{"formula": "GdPtAs", "sg": "P-6m2", "xc": "r²SCAN", "shear modulus [GPa]": 40, "Young's modulus [GPa]": 107}
{"formula": "Ti2Cu4Sn3", "sg": "P3m1", "xc": "r²SCAN", "shear modulus [GPa]": 32, "Young's modulus [GPa]": 88}
{"formula": "MgNiBN", "sg": "P4/nmm", "xc": "PBE", "shear modulus [GPa]": 78, "Young's modulus [GPa]": 199}
{"formula": "MgCu2Ga", "sg": "Fm-3m", "xc": "PBE", "shear modulus [GPa]": 33.1, "Young's modulus [GPa]": 89}
{"formula": "CsZn4Sb3", "sg": "P4/mmm", "xc": "r²SCAN+rVV10", "shear modulus [GPa]": 14, "Young's modulus [GPa]": 38}
{"formula": "Zr4V8N7", "sg": "Cmm2", "xc": "PBE", "shear modulus [GPa]": 108, "Young's modulus [GPa]": 280}
{"formula": "NaNi3O6", "sg": "Cm", "xc": "r²SCAN+rVV10", "shear modulus [GPa]": 39, "Young's modulus [GPa]": 99}
{"formula": "Lu3SiC", "sg": "Pm-3m", "xc": "r²SCAN", "shear modulus [GPa]": 80, "Young's modulus [GPa]": 189}